DFT results

yttrium-doped wurtzite GaN (33.3% of cation sites), (0001) film, +1% biaxial strain, one Ga32Y16N48 SQS
functional: HSE06 on r2SCAN+rVV10 geometries
remark: this method missed its lab check
computed energy gap (counting any defect levels): 2.9 eV

missing O atom near the interface of amorphous SiO2 with amorphous InGaZnO4, 4.3 Å into a-InGaZnO4 from interface 2, 4 Zn neighbors (EF = E_VBM of a-InGaZnO4, μ set by O2 molecules)
functional: r2SCAN meta-GGA
remark: one site in one model; a nearby site is lower; a lower state of another sort isn't counted; not converged with the cell's size; a lower structure may be missing; not checked against measurements
defect formation energy E_f for q = +2: 0.36 eV